Calculated properties

r²SCAN run on tetragonal DyFe2Si2 (I4/mmm, No. 139) finished: electrons per atom (filled shells, Dy 5d) = 2.4, band centre from the Fermi level (filled shells, Dy 5d) = -2.91 eV, electrons per atom (filled shells, Fe 3d) = 6.8, band centre from the Fermi level (filled shells, Fe 3d) = -2.77 eV, electrons per atom (filled shells, Si 3p) = 3.1, band centre from the Fermi level (filled shells, Si 3p) = -3.48 eV